Calculated properties

Calculations on an In atom (bonded to 6 O; 3.66 Å from the defect) at an O vacancy (charge 0; the missing O was bonded to 1 In and 2 Ga; nearest metals Ga at 1.3 Å, Ga at 1.4 Å, In at 2.6 Å, Ga at 3.3 Å and In at 3.7 Å) in In-Ga-O in the amorphous phase (In:Ga at. ratio 1:5) with HSE06 on r²SCAN geometries (remark: such values missed their lab check, which had only other elements; a learned potential made the glass; the sign means little, as η is near 1) yield a C_Q (e²qQ/h) of ¹¹⁵In of 220 MHz. Calculations on an In atom (neighbours O at 2.07, 2.07, 2.08, 2.13 and 2.23 Å; nearest metal Zn at 3.25 Å; 2.8 Å from the defect) at interstitial H (charge +1; as a hydroxyl; nearest metals Zn at 2.3 Å, In at 2.6 Å, In at 2.7 Å, In at 2.8 Å and In at 3.0 Å) in In-Zn-O in the amorphous phase (In:Zn at. ratio 2:1) with r2SCAN (remark: such values missed their lab check, which had only other elements; a learned potential made the glass; the sign means little, as η is near 1) yield a C_Q (e²qQ/h) of ¹¹⁵In of -193 MHz and an asymmetry parameter of the nuclear quadrupole interaction of 0.97. With r2SCAN, we obtain for an In atom (bonded to 6 O; 3.98 Å from the defect) at an O vacancy (charge 0; the missing O was bonded to 1 In and 2 Ga; nearest metals In at 1.4 Å, Ga at 1.8 Å, Ga at 2.3 Å, In at 3.5 Å and In at 3.5 Å) in a-InGaZnO (In:Ga:Zn = 3:1:1) (remark: such values missed their lab check, which had only other elements; a learned potential made the glass; it may ionize in a larger cell) a C_Q (e²qQ/h) of ¹¹⁵In of -168 MHz and an asymmetry parameter of the nuclear quadrupole interaction of 0.76. Calculations on an In atom (neighbours O at 2.04, 2.08, 2.10 and 2.12 Å; nearest metal Zn at 3.16 Å; 3.95 Å from the defect) at an O vacancy (charge +2; the missing O was bonded to 3 Ga; nearest metals Ga at 1.6 Å, Ga at 2.1 Å, Ga at 2.7 Å, Ga at 2.7 Å and In at 3.2 Å) in amorphous InGaZnO4 (cooled at 3 K/ps) with LAK on r²SCAN geometries (remark: such values missed their lab check, which had only other elements; a learned potential made the glass; includes a lasting rearrangement of the glass) yield a C_Q (e²qQ/h) of ¹¹⁵In of -212 MHz and an asymmetry parameter of the nuclear quadrupole interaction of 0.40. Calculations on an In atom (bonded to 5 O and 1 H; to 6 O without the defect; 2.17 Å from the defect) at an O vacancy holding two H (charge 0; as two H on metals; the missing O was bonded to 3 In and 1 Ga; nearest metals Ga at 1.8 Å, In at 2.3 Å, In at 2.4 Å, In at 2.5 Å and In at 3.6 Å) in amorphous In-Ga-Zn oxide (In:Ga:Zn = 10:1:1) with LAK on r²SCAN geometries (remark: such values missed their lab check, which had only other elements; a learned potential made the glass; includes a lasting rearrangement of the glass) yield a C_Q (e²qQ/h) of ¹¹⁵In of -177 MHz. Calculations on an In atom (bonded to 5 O and 1 H; to 5 O without the defect; 1.94 Å from the defect) at an O vacancy with one H 3.4 Å away (charge -1; as H on metal; the missing O was bonded to 3 In and 1 Ga; the metals nearest to the vacant site are In at 1.5 Å, In at 2.0 Å, Ga at 2.2 Å, In at 3.3 Å and Ga at 3.6 Å) in In-Ga-O in the amorphous phase (In:Ga at. ratio 1:1) with r2SCAN (remark: such values missed their lab check, which had only other elements; a learned potential made the glass; metals trap two of the electrons, and in HSE06 such forms are almost never as stable as charge +1) yield a C_Q (e²qQ/h) of ¹¹⁵In of 332 MHz and an asymmetry parameter of the nuclear quadrupole interaction of 0.51. With LAK on r²SCAN geometries, we obtain for an In atom (bonded to 6 O; to 7 O without the defect; 2.67 Å from the defect) at an O vacancy (charge +2; the missing O was bonded to 4 In; nearest metals In at 2.5 Å, In at 2.6 Å, In at 2.7 Å, In at 2.8 Å and Ga at 2.9 Å) in amorphous In-Ga oxide (In:Ga = 3:1) (remark: such values missed their lab check, which had only other elements; a learned potential made the glass) a C_Q (e²qQ/h) of ¹¹⁵In of 183 MHz. With r2SCAN, we obtain for an In atom (bonded to 6 O; 2.63 Å from the defect) at interstitial H (charge +1; as a hydroxyl; nearest metals Ga at 2.4 Å, In at 2.6 Å, Ga at 2.7 Å, Ga at 3.1 Å and Ga at 3.2 Å) in a-InGaZnO (In:Ga:Zn = 3:2:1) (remark: such values missed their lab check, which had only other elements; a learned potential made the glass; includes a lasting rearrangement of the glass) a C_Q (e²qQ/h) of ¹¹⁵In of 121 MHz and an asymmetry parameter of the nuclear quadrupole interaction of 0.69. With LAK on r²SCAN geometries, we obtain for an In atom (bonded to 5 O at 2.04 to 2.22 Å) in a-InGaZnO (In:Ga:Zn = 4:1:1) (sample 5, generated by quenching, no defect introduced) (remark: such values missed their lab check, which had only other elements; a learned potential made the glass) a C_Q (e²qQ/h) of ¹¹⁵In of 243 MHz. With LAK on r²SCAN geometries, we obtain for an In atom (with a share of the trapped electrons; neighbours O at 2.20, 2.22, 2.30, 2.41 and 2.42 Å; nearest metal In at 2.84 Å; 1.85 Å from the defect) at an O vacancy with one H 2.1 Å away (charge -1; as H on metal; the missing O was bonded to 3 In; the metals nearest to the vacant site are In at 1.6 Å, In at 1.8 Å, In at 2.1 Å, In at 3.6 Å and In at 3.8 Å) in non-crystalline In2O3 (remark: such values missed their lab check, which had only other elements; a learned potential made the glass; it may ionize in a larger cell; metals trap two of the electrons, and in HSE06 such forms are almost never as stable as charge +1) a C_Q (e²qQ/h) of ¹¹⁵In of -312 MHz and an asymmetry parameter of the nuclear quadrupole interaction of 0.37. With HSE06 on r²SCAN geometries, we obtain for an In atom (bonded to 5 O; to 6 O without the defect; 2.81 Å from the defect) at an O vacancy (charge +2; the missing O was bonded to 2 In and 2 Zn; nearest metals Zn at 2.1 Å, Zn at 2.2 Å, In at 2.3 Å, In at 2.8 Å and In at 3.3 Å) in In-Zn-O in the amorphous phase (In:Zn at. ratio 1:1) (remark: such values missed their lab check, which had only other elements; a learned potential made the glass) a C_Q (e²qQ/h) of ¹¹⁵In of 198 MHz. Calculations on an In atom (bonded to 6 O; 3.93 Å from the defect) at an O vacancy (charge +2; the missing O was bonded to 2 In and 1 Ga; nearest metals In at 2.0 Å, In at 2.3 Å, Ga at 2.5 Å, In at 3.1 Å and In at 3.4 Å) in a-InGaZnO (In:Ga:Zn = 2:1:1) with LAK on r²SCAN geometries (remark: such values missed their lab check, which had only other elements; a learned potential made the glass; includes a lasting rearrangement of the glass) yield a C_Q (e²qQ/h) of ¹¹⁵In of -155 MHz. With LAK on r²SCAN geometries, we obtain for an In atom (bonded to 6 O; 3.91 Å from the defect) at an O vacancy holding two H (charge 0; as two H on metals; the missing O was bonded to 2 In and 1 Zn; nearest metals Zn at 2.0 Å, In at 2.1 Å, Zn at 2.9 Å, In at 3.1 Å and Zn at 3.4 Å) in a-InGaZnO (In:Ga:Zn = 2:1:2) (remark: such values missed their lab check, which had only other elements; a learned potential made the glass; includes a lasting rearrangement of the glass) a C_Q (e²qQ/h) of ¹¹⁵In of 333 MHz. With r²SCAN with semicore states, we obtain for an In atom (bonded to 6 O at 2.13 to 2.30 Å) in In-Ga-O in the amorphous phase (In:Ga at. ratio 2:1) (sample 5, generated by quenching, no defect introduced) (remark: such values missed their lab check, which had only other elements; a learned potential made the glass) a C_Q (e²qQ/h) of ¹¹⁵In of 209 MHz. With r2SCAN, we obtain for an In atom (bonded to 5 O; to 6 O without the defect; 2.53 Å from the defect) at an O vacancy holding one H (charge +1; as H on metal; the missing O was bonded to 4 In; nearest metals In at 2.0 Å, In at 2.4 Å, In at 2.5 Å, In at 2.7 Å and Zn at 3.1 Å) in In-Zn-O in the amorphous phase (In:Zn at. ratio 5:1) (remark: such values missed their lab check, which had only other elements; a learned potential made the glass) a C_Q (e²qQ/h) of ¹¹⁵In of 338 MHz and an asymmetry parameter of the nuclear quadrupole interaction of 0.45. With r2SCAN, we obtain for an In atom (bonded to 5 O; to 6 O without the defect; 2.34 Å from the defect) at an O vacancy (charge 0; the missing O was bonded to 3 In and 1 Zn; nearest metals In at 2.2 Å, In at 2.3 Å, Zn at 2.4 Å, Zn at 3.2 Å and Zn at 3.2 Å) in a-InGaZnO (In:Ga:Zn = 2:1:3) (remark: such values missed their lab check, which had only other elements; a learned potential made the glass; it may ionize in a larger cell; includes a lasting rearrangement of the glass) a C_Q (e²qQ/h) of ¹¹⁵In of -237 MHz and an asymmetry parameter of the nuclear quadrupole interaction of 0.66.